Task: estimate the MS2 result for the indium gallium telluride In2GaTe3 (space group P-3m1).
Answer: density of states within about 0.4 eV of the Fermi level 0.389 states/eV per atom